First-principles data

Formula & Space group & Case & Functional & Atomic RMSD from ideal lattice sites [Å] & ε₁,max over all cells, relative to the perfect crystal at equal volume, ±2 points [%] \\
\hline
cubic Rh & Fm-3m, No. 225 & Pt randomly substituted for Rh, 25.0 defects per 100 lattice sites & DFT (PBEsol) & 0.03 & 0.1 \\
cubic Cu & Fm-3m, No. 225 & Br randomly substituted for Cu, 2.9 defects per 100 lattice sites & DFT (PBEsol) & 0.10 & 0.8 \\